DFT results

DD-PBE0 on HSE06 geometries gives Si_N in gallium nitride (charge 0, spin 1/2, about C1 symmetry, nucleus: Ga with 3 N at 1.95 Å and 1 Si at 2.22 Å, 2.22 Å from the atom with the most spin) an e²qQ/h for ⁶⁹Ga of -16.9 MHz and a Voronoi atomic spin population ρ of 0.001 electrons.
HSE06 gives W on Ga's site in beta-Ga2O3 (space group C2/m) (charge +2, spin 1/2, on the Ga site with 6 O at a mean 2.00 Å, about Cs symmetry, nucleus: Ga with 6 O at 1.90 to 2.12 Å, 3.14 Å from the atom with the most spin, mean of 2 alike) an e²qQ/h for ⁶⁹Ga of 13.6 MHz, a nuclear quadrupole coupling asymmetry η of 0.44, a Voronoi atomic spin population ρ of 0.014 electrons, an atomic s spin population ρs (PAW sphere) of 0.010 electrons, a site-projected net spin of p character (PAW sphere) of 0.006 electrons and a d-projected spin magnetization within the atom's PAW sphere of 0.001 electrons.
PBEsol on HSE06 geometries predicts that Mn_Ga in IGZO (space group P2/m) (Ga and Zn ordered in rows, charge +2, spin 1, about Cs symmetry, nucleus: Ga with 5 O at 1.85 to 2.09 Å, 3.35 Å from the atom with the most spin, mean of 2 alike) has an e²qQ/h for ⁶⁹Ga of 29.6 MHz and a Voronoi atomic spin population ρ of 0.001 electrons.